DFT results

With rev-vdW-DF2, we obtain for cyclo[C(O)CCHCHCHCCHCH]_ad → CHCHCCHCHCHCCO_ad on the (100) surface of Rh a C-C distance in the transition state (breaking bond) of 1.80 Å, a magnitude of the transition state's imaginary frequency (rigid slab) of 454 cm-1, a net Bader charge on the adsorbate in the transition state of -0.71 e and a zero-point correction to the forward barrier of -0.07 eV. With rev-vdW-DF2, we obtain for CCHCHCC* → CHCHCC* + C* on Al/Ru-terminated RuAl(110) a C-C distance in the transition state (breaking bond) of 2.06 Å, a magnitude of the transition state's imaginary frequency (rigid slab) of 304 cm-1, a net Bader charge on the adsorbate in the transition state of -1.83 e and a zero-point correction to the forward barrier of -0.07 eV.